Calculated properties

compound; symmetry; case; theory; remark; result
B3 BeTe; -; -; DFT-LDA; -; cell volume per atom 21.4 Å³ per atom
Fe7Mn; Pmmm; -; r2SCAN meta-GGA; -; magnetization M 2.78 Bohr magnetons per atom
NbIrAgAl; P42/mmc, #131; -; PET-OMat-S (machine-learned potential); -; cell volume per atom 16.3 Å³ per atom
ordered Mo0.5W0.5Ge2; F222, #22; -; SCAN+rVV10; -; density of states within about 0.2 eV of the Fermi energy 0.412 states/eV per atom
CsRbLa2O4; P-6m2; -; DFT (PBEsol); -; formation energy from the elements -2.68 eV per atom
Fe2AgGa3; P4/mmm, #123; magnetic moments reversed on every other (110) plane; EV93; -; magnetization M 0.00 Bohr magnetons per atom
V5MnFe4; P4/mmm, #123; -; WC; doubtful; magnetization M 0.04 Bohr magnetons per atom
Cu4Cd2SnSiS2Se6; Cm, #8; +3% strain applied along the [001] axis; r²SCAN0; -; calculated bandgap energy 2.02 eV
CdCuMg2O4; Pmm2, #25; -; r²SCAN+rVV10; -; cell volume per atom 11.9 Å³ per atom
CdGeI4; C2/m, #12; at 4 GPa; r²SCANh; -; calculated smallest direct gap 2.665 eV
Mg3Zn3SeTe5; P3m1; -; DFT-LDA; -; cell volume per atom 29.4 Å³ per atom
V2OH2F2; C2/c, #15; +3.6% shear, axes [010] and [001]; DFT-LDA; -; magnetization M 0.57 Bohr magnetons per atom
Y2Ir2Co; Immm, #71; -; BLYP; -; "density of states within about 0.2 eV of the Fermi energy 1.069 states/eV per atom; spin polarization near the Fermi level -42.67 %; largest on-site spin moment 1.110 μ_B"
Ta3Ir2PdGaAlIn; Pm; -1.5% uniaxial strain along [001]; DFT (PBEsol); -; cell volume per atom 15.9 Å³ per atom
ordered BaSi0.25Ge0.75; Cm, #8; uniaxial [010] strain of +1.6%, laterally clamped; rev-vdW-DF2; -; density of states within about 0.2 eV of the Fermi energy 0.348 states/eV per atom
TiCo2IrSi5; P3m1, #156; +1% (0001) biaxial strain; HSE03; -; density of states within about 0.2 eV of the Fermi energy 0.388 states/eV per atom
TiTa5Ge3; R3, #146; +0.8% (0001) biaxial strain; DFT-LDA; -; calculated bandgap energy 0.00 eV
BiSc3O6; R-3, #148; -; DFT-LDA; -; "hole effective mass mh* harmonically averaged over directions 2.280 m₀; 50th-percentile optical transition energy 6.482 eV"
Ag2CdSiS2Se2; C2, #5; -; PET-OMat-S (machine-learned potential); without LO-TO splitting; maximum zone-center phonon frequency (no LO-TO splitting) 467 cm-1
RaAs2O6; P-31m, #162; +1.6% strain applied along the [1-100] axis; r2SCAN meta-GGA; -; average electron effective mass 0.41 m₀
Al3Te2Se2; C2/m, #12; +1.5% (100) biaxial strain; PBEsol+D4; -; "density of states within about 0.2 eV of the Fermi energy 0.219 states/eV per atom; E_strain 3.500 meV atom⁻¹; mean in-plane stress σ∥ (positive = tensile) 1.610 GPa"
Pu; Fddd; +3.6% biaxial strain in the (010) plane; HISS; doubtful: it relaxed to a cell whose proportions differ from the given one's by over 8%; "density of states within about 0.2 eV of the Fermi energy 0.316 states/eV per atom; Fermi-surface average of vF 3.219 10⁵ m/s; E_strain 75.68 meV atom⁻¹; mean in-plane stress σ∥ (positive = tensile) 18.85 GPa"
Ru2PtAgAl6; Amm2, #38; -; DFT-LDA; -; density of states within about 0.2 eV of the Fermi energy 0.165 states/eV per atom
C24H56BiI9N4; P-1, #2; -; r²SCAN+SOC; doubtful: the cell may not be fully relaxed; hole effective mass mh* harmonically averaged over directions 3.870 m₀